Computed values

When C₁₆H₁₀CdN₄O₂ [P-1, triclinic] is calculated with rVV10 (remark: without LO-TO splitting), the ω_max(Γ) is 3121 cm^-1.